Computed values

With DFT-PBE, we obtain for the (11-20) surface of BaCd2CTe in P3m1 (6.6 Å film) an ionization energy of 4.15 eV.

Calculations on a (100) thin film of Hf1 O2 (t ≈ 10 Å, outermost O atoms replaced with Se) with DFT-PBE yield an ionization energy of 5.29 eV.

Calculations on a (110)-oriented zircon-type ZrSiO4 surface (9.3 Å thin film) with DFT (LDA) yield an ionization energy of 8.11 eV.

With hybrid DFT (HSE06), we obtain for a (11-20)-oriented Al1 As3 Ga1 In1 surface in P3m1 (6.2 Å thin film) an ionization energy of 5.54 eV.

With HSE06@PBE, we obtain for a 2D sheet of Ag1 N1 O2 in Imm2 (N = 2 layers) an ionization energy of 7.45 eV.

Calculations on a (11-20)-oriented As1 Cd2 I1 surface in R3m (4.5 Å thin film) with DFT-PBE yield an ionization energy of 5.40 eV.

With DFT (LDA), we obtain for a (100)-oriented Bi2 Ca4 O1 surface in I4/mmm (9.4 Å thin film) an ionization energy of 2.84 eV.

Calculations on a 2D sheet of Pt3 S2 Se4 in C2/m (1-layer) with PBE+D3(BJ) yield an ionization energy of 5.88 eV.

With DFT (r2SCAN), we obtain for a (010)-oriented Be2 Cd1 Se1 Te3 Zn1 surface in Cm (6.2 Å thin film) an ionization energy of 5.75 eV.

With DFT (r2SCAN), we obtain for a (100)-oriented t-ZrO2 surface (7.2 Å thin film) an ionization energy of 6.32 eV.

Calculations on a (100)-oriented matlockite-type LaOCl surface (12.4 Å thin film) with DFT (r2SCAN) yield an ionization energy of 5.88 eV.

Calculations on a (001)-oriented rock-salt RbF surface (11.5 Å thin film) with DFT (r2SCAN) yield an ionization energy of 6.04 eV.

In the lab, AlAs (F-43m) shows an ionisation energy of 6 eV. Calculations on a (11-20)-oriented wurtzite AlAs surface (16.2 Å thin film) with PBE0@PBE yield an ionization energy of 6.08 eV.

Calculations on a (11-20)-oriented F3 Rh1 surface in R-3c (12.2 Å thin film) with BLYP yield an ionization energy of 6.64 eV.

Calculations on a 2D sheet of Bi1 Sb1 Te3 in P2/m (N = 2 layers) with PBE+D4 yield an ionization energy of 4.79 eV.

With PBE+D3(BJ), we obtain for a sheet of GeSSe in P3m1 (1 layer) (remark: doubtful) an ionization energy of 5.57 eV.

With hybrid DFT (HSE06), we obtain for a (100)-oriented Na3 O4 V1 surface in I-42m (12.5 Å thin film) an ionization energy of 6.46 eV.

With RPBE, we obtain for a 2D sheet of Se6 Ti1 Zr2 an ionization energy of 5.44 eV.

With r2SCAN+rVV10, we obtain for the (100) surface of In2TeS in Pmn21 (4.2 Å film) an ionization energy of 5.51 eV.

Calculations on the (001) surface of HfOS in P213 (8.4 Å film) with DFT (LDA) yield an ionization energy of 5.17 eV.

Calculations on a 2D sheet of Be1 Cl2 in P-3m1 (N = 3 layers) with DFT (LDA) yield an ionization energy of 7.76 eV.

When GaTe (C2/m) is measured, the ionisation energy is 4.95 eV. Calculations on a sheet of ε-GaTe in P-6m2 (2 layers) with rev-vdW-DF2 (remark: doubtful) yield an ionization energy of 5.12 eV.

When Bi2 Te3 (R-3m) is measured, the ionisation energy is 5.3 eV (photoemission threshold). Calculations on a 2D sheet of Bi2 Te3 in R-3m (N = 3 layers) with vdW-DF-cx yield an ionization energy of 5.02 eV.

With DFT-PBEsol, we obtain for the (100) surface of tetragonal TlInTe2 in I4/mcm (12.6 Å film) an ionization energy of 5.14 eV.